free-standing (211) slab of antipolar orthorhombic (Pbca) HfO₂ with 5 cation layers, Miller indices referred to a 10.0 × 5.2 × 5.0 Å cell, 8 H₂O adsorbed per 89 Å² surface cell on each side by r2SCAN+rVV10 (remark: not checked against measurements; some molecules are loosely bound and turn easily; sensitive to the arrangement of H) => magnitude of the difference between its faces' vacuum levels 0.01 eV
m-ZrO₂ (100) slab in vacuum (P21/c, 6 cation layers), O → NH substitution, 1 per 28 Å² on each side by LDA on r2SCAN+rVV10 geometries (remark: not checked against measurements; sensitive to the arrangement of H) => magnitude of the difference between its faces' vacuum levels 0.00 eV